Formula, Symmetry, System, Functional, Remark, Result
a-InZnO (In:Zn = 1:2), -, "O atom (bonded to 4 Zn; 3.15 Å from the defect) at an O vacancy (charge 0; the missing O was bonded to 1 In and 3 Zn; nearest metals Zn at 1.7 Å, In at 2.4 Å, Zn at 2.4 Å, Zn at 2.7 Å and Zn at 3.0 Å)", LAK on r²SCAN geometries, such values missed their lab check; a learned potential made the glass, ¹⁷O NMR quadrupolar coupling parameter C_Q 1.60 MHz
quartz (silicon(IV) oxide), "P3₂21, trigonal", "complex formed by a fluorine dopant on an oxygen site and a sulfur dopant on an oxygen site (FO–SO), net spin moment: 1 μB for charge 0, 0 μB for charge -1, metastable defect configuration for charge 0", HISS, it has rearranged away from the named sites; one charge is never the lowest (negative U), generalised configuration coordinate offset ΔQ between the 0 and -1 charge states 9.46 amu^½ Å; peak atomic displacement for the 0/-1 charge-state pair 0.75 Å
Ge₄SeS₃, "P-1, triclinic", "silicon dopant on a germanium site (SiGe), ordered alloy, site 2i, nearest neighbors S ×3, mean distance 2.44 Å, μ set to pure-element values", hybrid DFT (HSE06), not checked against measurements, defect formation energy at mid-gap 0.33 eV; favored charge state for the Fermi level at the gap center 0.00 e; energy of formation for net charge +2 with the electron chemical potential at the VBM 0.23 eV; energy of formation for net charge +1 with the electron chemical potential at the VBM 0.23 eV; energy of formation for net charge 0 with the electron chemical potential at the VBM 0.33 eV
"AbC AbC-stacked HfSSe/ZrS₂ heterobilayer with HfSSe on top, ordered S-Hf-Se from the bottom", -, "site order bottom to top, uppercase = anion, coherently strained layers", r²SCAN+rVV10, not checked against measurements, valence band maximum at the Γ point with respect to the top-surface vacuum level -6.149 eV; layer 1 character of the valence-band maximum (bottom layer = 1) 0.00 %; layer 2 character of the valence-band maximum (bottom layer = 1) 100 %; M-point conduction-band minimum (CBM) measured from the upper-surface vacuum level -5.306 eV; wavefunction weight on layer 1 from the bottom at the conduction band edge Ec 98 %; wavefunction weight on layer 2 from the bottom at the conduction band edge Ec 2 %
a-InGaO (In:Ga = 3:1), -, "In atom (bonded to 4 O; to 5 O without the defect; 2.99 Å from the defect) at interstitial H (charge -1; as a hydroxyl; nearest metals In at 2.5 Å, In at 2.6 Å, In at 2.8 Å, In at 3.0 Å and In at 3.3 Å)", LAK on r²SCAN geometries, "such values missed their lab check, which had only other elements; a learned potential made the glass; it may ionize in a larger cell; metals trap two of the electrons, and in HSE06 such forms are almost never as stable as charge +1", C_Q(¹¹⁵In) -119 MHz
gas-phase ion-pair formation e⁻ + Mo(CO)(NH3) → Mo(NH3)⁻ (as loosely held pieces) + CO⁺ + e⁻, -, -, CCSD(T)//ωB97X-D3(BJ), not checked against measurements, thermodynamic threshold (T = 0 K) 14.61 eV
α-AlF₃(11-20), -, "reaction Al* + 3 F* + 3 SiI4(g) → Al vacancy + AlI3(g) + 3 SiFI3(g) at a top Al atom (originally bonded to 5 F), 1.39 nm² surface cell", r²SCAN+rVV10, this method missed its lab check on which materials etch, "overall reaction energy, normalised to the number of atoms removed 3.52 eV"
GaN (gallium mononitride), -, "complex formed by a silicon dopant on a gallium site and the gallium vacancy (SiGa–VGa), charge 0, C1 symmetry, local vibrational mode: the highest of 7, mainly a stretch of N-Si", DFT (r2SCAN), the ground state's spin is unsure, normalized kinetic energy distribution (KED) weight in the mode for a neighboring N atom 1.70 Å away from the defect's Si 0.72; kinetic energy distribution (KED) fraction for the Si atom in the defect 0.24; angle between the c axis and the displacement of the defect Si atom 69 deg
TiBr₄ adsorbed on the H-precovered Si-terminated C54-TiSi₂(111) surface (17.6 H/nm²), -, surface cell area 1.36 nm², rev-vdW-DF2, the surface itself rearranges; an adsorbed state may be short-lived; the layer has a lower arrangement that the search missed; the search may have missed a lower arrangement of the layer; may include a further rebuilding of the surface, q_Bader(ads) -0.07 e; ΔΦ_ads 0.36 eV; maximum harmonic vibrational wavenumber of the adsorbate 362 cm-1
zircon (ZrSiO₄), -, "complex formed by a nitrogen dopant on an oxygen site and the oxygen vacancy (NO–VO), charge +2, spin 1/2, about Cs symmetry, nucleus: O with 1 Si at 1.63 Å and 2 Zr at 2.15 to 2.29 Å, 2.89 Å from the atom with the most spin, mean of 2 alike", hybrid DFT (HSE06), -, isotropic hyperfine interaction with the oxygen-17 nucleus -1.71 MHz; ¹⁷O anisotropic HFCC A_aniso (A∥ = A_iso + 2A_aniso) -2.11 MHz; nuclear quadrupole coupling constant of ¹⁷O -3.06 MHz; EFG asymmetry (Vxx − Vyy)/Vzz 0.74; site spin magnetisation (Voronoi-cell integration) 0.010 electrons; p-projected spin magnetization within the atom's PAW sphere 0.009 electrons
reaction HfCpCl3* → HfCl3* + (Cp)* on Si-terminated HfSi(210) (axes b < c < a), -, -, rev-vdW-DF2, this method missed its lab check; DFT didn't follow the whole path, transition-state energy relative to the adsorbed reactant 0.75 eV; transition-state energy relative to the gas-phase reactant -1.63 eV
β-Si₃N₄(0001) slab terminated by 6.0 OH and 6.0 NH per square nanometer of surface, -, "Si atom (bonded to 3 Cl and Si) of intact adsorbed Si2Cl6, θ = 0.67 nm⁻²", PBEsol ΔSCF on r²SCAN+rVV10 geometries, "not checked against measurements; the surface is metastable, as it has a lower form; partly dissociated, with a bond stretched by over 18%; a bond of the surface opens", "BE(Si 2p3/2) − BE(Si 2p3/2, Si bonded to 3 Cl and Si in Si₂Cl₆ gas) -1.08 eV"
"TS2 of the aqueous SiF₃-OSiH₃ + H2O reaction (Si–O cleavage, cluster model of SiO₂)", -, "4 further explicit waters, in pure water, associative path; at this point: H transfer", B3LYP-D4/C-PCM, -, distance between the central Si and the leaving O 1.662 Å; magnitude of the imaginary vibrational frequency 466 cm-1
Al₃Ni₂, "P-3m1, trigonal", "potassium dopant on a nickel site (KNi), chemical potentials bounded by the elemental phases or spontaneous vacancy formation, competing compounds not considered", RPBE on r²SCAN geometries, not checked against measurements, "solution energy of K under Ni-rich conditions, relative to bulk K 6.43 eV; solution energy of K under Al-rich conditions, relative to bulk K 4.95 eV"
a-InGaZnO₄ model prepared by cooling at 3 K/ps, -, "In atom (bonded to 4 O; to 5 O without the defect; 2.29 Å from the defect) at an O vacancy (charge 0; the missing O was bonded to 2 In and 1 Ga; nearest metals In at 1.4 Å, In at 2.3 Å, Ga at 2.4 Å, In at 3.1 Å and Zn at 3.2 Å)", DFT (r2SCAN), not checked against measurements; a learned potential made the glass; with the core hole its sign may differ, "In 1s binding energy shift without final-state effects, relative to the In average in the defect-free film 0.54 eV; initial-state ΔBE(In 1s) vs. the same atom without the defect 0.33 eV"
"near-interface V_Ga at the Al₂O₃/In₀.₅Ga₀.₅As(001) interface, As-terminated", -, "depth 8.3 Å into In₀.₅Ga₀.₅As from interface 1 (top As-terminated In₀.₅Ga₀.₅As(001)/Al₂O₃ interface), bonded to 4 As", hybrid DFT (HSE06), one site in one model; a broken-symmetry spin state, "net spin moment, q = -1 0.00 μB; nearest As–As spacing across the vacancy for q = -1 3.46 Å; max. Hirshfeld spin per atom (As, q = -1) 0.50 μB"